Calculations on the calcium magnesium oxide Ca$_2$MgO$_3$ (P$\bar{3}$m1, No. 164) with MACE-MPA-0 (machine-learned potential) yield a formation enthalpy of -2.94 eV per atom.